Calculated properties

Crystal  Symmetry  Case  Functional  Remark  Result
Zn2SbN3  Imm2  -  r²SCAN+rVV10  -  energy of formation -0.01 eV per atom
KH2PO4  Fdd2  (110) surface  r2SCAN  -  ionization potential 6.76 eV
La3V2O7  C2/m  -  r2SCAN  -  energy of formation -3.29 eV per atom
AlAu<sub>3</sub>ReSi  P4/nmm  -  r2SCAN  -  density 14.87 g/cm³; energy above competing phases 6 meV/atom; cohesive energy 4.63 eV/atom; states at Fermi level 0.19 per eV per atom
BiO<sub>12</sub>Ta<sub>3</sub>Zn<sub>2</sub>  P-42<sub>1</sub>m  -  r2SCAN  -  bulk modulus 187 GPa
B<sub>2</sub>Cu<sub>2</sub>I<sub>2</sub>O<sub>3</sub>  C2  -  r2SCAN  -  density 4.41 g/cm³; energy above competing phases 40 meV/atom; cohesive energy 4.94 eV/atom
Ba<sub>9</sub>O<sub>27</sub>W<sub>7</sub>  R-3m  -  r2SCAN  the magnetic order is undecided  largest atomic moment 0.31 μB; magnetisation 0.02 T; size of the spin polarisation at Fermi level 12 %
B<sub>12</sub>Ba<sub>11</sub>Ca<sub>7</sub>N<sub>24</sub>  C2/m  (100)-oriented surface  r²SCAN+rVV10  -  surface energy 1.20 J/m²
Hf<sub>5</sub>N<sub>6</sub>  P-3m1  -  r2SCAN  -  net moment 0.00 μB per atom
AlF<sub>15</sub>Rh<sub>2</sub>Y<sub>2</sub>  R-3c  -  HSE06  -  calculated least direct gap 3.93 eV
ordered Ta<sub>2</sub>Se<sub>0.5</sub>S<sub>0.5</sub>  P4/nmm  -  r²SCAN+D4  -  shear modulus 49 GPa; Young's modulus 124 GPa
Na<sub>3</sub>O<sub>6</sub>Pr<sub>2</sub>Y  Fddd  -  r²SCAN+rVV10  -  density 5.00 g/cm³; energy above competing phases 7 meV/atom
LiPb3SiSe4I3  P63  -  HSE06  -  energy of formation -0.74 eV per atom
AgLaO<sub>2</sub>  R-3m  -  r2SCAN  -  hole mass in the heaviest direction 4.79 mₑ; holes' distance to the next band at their edge 0.13 eV; holes' least distance to the next band, among the states near their edge 0.00 eV; distance from the holes' edge to the other spin's 0.00 eV
IrZn  P-6m2  -  r2SCAN  -  energy of formation -0.22 eV per atom
orthorhombic NbO(PO4)  Pnma  -  r²SCAN (on a learned potential's structures, which DFT didn't relax again where its forces were small, with any size correction from that potential's own relaxations)  -  migration barrier for O by vacancies in all three directions 2.38 eV